First-principles data

We ran PBEsol on a thin film exposing the (100) face of TiPt (≈9 Å thick, Pt → Au substitution at the outermost Pt sites) and found that its work function φ is 4.7 eV.
We ran PBEsol on a thin film exposing the (100) face of ordered NiGe0.5Si0.5 (≈9 Å thick, Ge → Pd substitution at the outermost Ge sites) and found that its work function φ is 4.9 eV.
When the (100) surface of Mn2SiGe (P21) (9.2 Å film) is calculated with PBE, the work function φ is 4.3 eV.
We ran r2SCAN on an atomically thin sheet of CdI2-type FeBr2 (No. 164) (1L) and found that its work function φ is 5.2 eV.
When the BeGeAs2(11-20) surface (No. 160) (5.7 Å thick) is calculated with PBEsol, the work function φ is 5.3 eV.
We ran LDA on the CuAu-type NiPt(110) surface (7.7 Å thick) and found that its work function φ is 5.3 eV.
We ran LDA on the ordered TiNiGe0.5Si0.5(100) surface (No. 31) (5.5 Å thick) and found that its work function φ is 4.8 eV.
We ran r2SCAN on the MoGeSi(100) surface (No. 31) (6.8 Å thick) and found that its work function φ is 4.6 eV.
We ran LDA on a thin film exposing the (110) face of LuAuSn (≈7 Å thick, Au → Hg substitution at the outermost Au sites) and found that its work function φ is 4.5 eV.
We ran r2SCAN on the TiSi(010) surface (No. 65) (8.2 Å thick) and found that its work function φ is 3.5 eV.
When the (111) face of awaruite (Ni3Fe) (4.0 Å thick) is calculated with PBEsol, the work function φ is 5.1 eV.
When a (10-10) film of TaN (about 8 Å thick, with W for the outermost Ta) is calculated with WC, the work function φ is 4.6 eV.